DFT results

Within rev-vdW-DF2, SiH₃SiH₂ on Si-precovered (8.2 Si/nm²) Ru/Si-terminated CsCl-type RuSi(110) (0.97 nm² surface supercell) (remark: this method missed its lab check on clean surfaces; the surface itself rearranges; an adsorbed state may be short-lived) is found to have a formation energy with SiH₄(g) and H₂(g) as reference states of -0.84 eV.
Within r2SCAN, O interstitial in amorphous In-Ga-Zn-O (In:Ga:Zn = 4:1:1) (at a site where it sits at charge 0 as a peroxide ion, one O bonded to In at 2.15 and 2.37 Å, the other O to In at 2.15, 2.28 and 2.38 Å, EF at the CBM, referenced to ½O₂) (remark: a learned potential made the glass; not checked against measurements, and a related check on crystals missed; one site in one model; includes a lasting rearrangement of the glass) is found to have a ΔEf (charge -2) of -0.62 eV.
the Si-site vacancy in the interface region of Al₂O₃ on a 4H-SiC(0001) substrate (0.8 Å into the 4H-SiC from interface 1, the Si face, (0001), of 4H-SiC against Al2O3, at a site bonded to 3 C + 1 O, Fermi level at the VBM of 4H-SiC, against Si) was studied in r2SCAN (remark: one site in one model; the defect moves or rebonds away from this site; not checked against measurements), where its ΔEf, charge state +2 equals 4.84 eV and its ΔEf, charge state +1 equals 6.38 eV.
Ga_Si near the SiO₂/GaN polar-face interfaces (1.3 Å into the amorphous SiO2 from interface 2, the N face, (000-1), of GaN against SiO2, at a site bonded to 1 N + 3 O, Fermi level at the VBM of GaN, against α-Ga and Si) was studied in r2SCAN (remark: one site in one model; not checked against measurements), where its ΔEf, charge state +1 equals 3.33 eV, its ΔEf, charge state 0 equals 4.12 eV and its ΔEf, charge state -1 equals 4.37 eV.
CH₃CH₂CHC/Ir(100) was studied in optB88-vdW//rev-vdW-DF2 (remark: the same calculation in rev-vdW-DF2 missed its lab check), where its formation energy with CH₄(g) and H₂(g) as reference states equals 2.33 eV.
Within HISS, interstitial O atom in the vicinity of the a-Al₂O₃/a-InGaZn₄O₇ interface (5.4 Å inside a-Al₂O₃ from interface 2, coordinated by 1 O (q = +2) or 4 Al (q = -2), EF = EV of a-InGaZn₄O₇, O₂ molecule reference) (remark: one site in one model; its depth differs with its charge; not checked against measurements) is found to have a ΔEf, charge state +1 of -0.45 eV.
Within r2SCAN, an O vacancy near the interface of orthorhombic Hf₀.₅Zr₀.₅O₂(100) on amorphous Al₂O₃ (3.9 Å into the amorphous Al2O3 from interface 2, at a site bonded to 3 Al, Fermi level at the VBM of orthorhombic Hf0.5Zr0.5O2, against O2 molecules) (remark: one site in one model; a nearby site is lower; a lower state of another sort isn't counted; includes a wider rearrangement of the stack; not converged with the cell's size; a lower structure may be missing; not checked against measurements) is found to have a ΔEf, charge state +2 of -0.10 eV.
Within r2SCAN, interstitial C near the interface of nitrided SiO2 on the polar faces of 4H-SiC (0.6 Å into the amorphous SiO2 from interface 2, the C face, (000-1), of 4H-SiC against nitrided SiO2, bonded to 1 C + 1 O at charge +2, bonded to 1 C + 1 O + 1 Si at charge -2, Fermi level at the VBM of 4H-SiC, against graphite) (remark: one site in one model; not checked against measurements) is found to have a ΔEf, charge state +2 of 2.34 eV.
CH₃CH₂O on Ru(0001) with 1.3 DMBD nm⁻² preadsorbed (1.59 nm² cell, dmbd: 2,3-dimethylbutadiene) was studied in r2SCAN+rVV10//rev-vdW-DF2 (remark: the same calculation in rev-vdW-DF2 missed its lab check on clean surfaces), where its formation energy E_f with respect to gaseous CH₄, H₂O and H₂ equals 0.87 eV.
O interstitial (O_i) near the interface, o-Hf₀.₅Zr₀.₅O₂(100) on a-SiO₂ (1.0 Å into the amorphous SiO2 from interface 2, bonded to 1 O at charge +2, bonded to 1 Hf + 1 Si at charge -2, Fermi level at the VBM of orthorhombic Hf0.5Zr0.5O2, against O2 molecules) was studied in HISS (remark: one site in one model; includes a wider rearrangement of the stack; the defect moves or rebonds away from this site; its depth differs with its charge; not checked against measurements), where its ΔEf, charge state +2 equals -5.47 eV, its ΔEf, charge state -1 equals 4.12 eV and its ΔEf, charge state -2 equals 6.16 eV.
interstitial H near the interface of Al2O3 on Ge(001) (6.8 Å into the Ge from interface 2, the lower (001) face of Ge against Al2O3, bonded to 2 Ge at charge +1, bonded to 1 Ge at charge -1, Fermi level at the VBM of Ge, against H2 molecules) was studied in r2SCAN (remark: one site in one model; not checked against measurements), where its ΔEf, charge state +1 equals 1.36 eV and its ΔEf, charge state -1 equals 1.70 eV.
Ti(cyclo[CCHCHCHCH]) adsorbed on Al-terminated γ-TiAl(110) precovered with 15.3 Al per nm² (1.37 nm² surface supercell) was studied in r2SCAN+rVV10//rev-vdW-DF2 (remark: the same calculation in rev-vdW-DF2 missed its lab check on clean surfaces; the surface itself rearranges; the layer rearranges into a higher form than its reference, and a lower one may exist; the slab's lower magnetic state isn't used), where its E_form (ref. Ti(s), CH₄(g), H₂(g)) equals 4.62 eV and its weakening of adsorption relative to the clean surface (positive if weaker) equals -0.64 eV.
BCl₂/Rh(100) was studied in r2SCAN+rVV10//rev-vdW-DF2 (remark: the same calculation in rev-vdW-DF2 missed its lab check; some starts fell apart, so it may be short-lived), where its formation energy E_f with respect to gaseous HCl, BH₃ and H₂ equals -3.77 eV.
cyclo[CCCHCHCH] adsorbed on Si-terminated PtSi(011) (axes b < a < c) precovered with 12.7 Pt per nm² (1.58 nm² surface supercell) was studied in RPBE//rev-vdW-DF2 (remark: the same calculation in rev-vdW-DF2 missed its lab check on clean surfaces; the surface itself rearranges; the layer rearranges into a lower form than its reference; the layer is metastable), where its formation energy with CH₄(g) and H₂(g) as reference states equals 7.98 eV and its weakening of adsorption relative to the clean surface (positive if weaker) equals 0.90 eV.
Within optB88-vdW//rev-vdW-DF2, NH adsorbed on Mo(321) precovered with 14.4 NH per nm² (1.11 nm² cell) (remark: the same calculation in rev-vdW-DF2 missed its lab check on clean surfaces; the search may have missed a lower arrangement of the layer) is found to have a formation energy with NH₃(g) and H₂(g) as reference states of -0.46 eV and a weakening of adsorption relative to the clean surface (positive if weaker) of 0.91 eV.
Within HISS, W_Hf near the a-HfO₂/a-InGaZn₄O₇ interface (0.6 Å into the amorphous HfO2 from interface 1, at a site bonded to 5 O, Fermi level at the VBM of amorphous InGaZn4O7, against bcc W and hcp Hf) (remark: one site in one model; a hybrid's energy for a metal is a doubtful reference; not checked against measurements) is found to have a ΔEf, charge state +2 of -1.77 eV and a ΔEf, charge state +1 of 1.48 eV.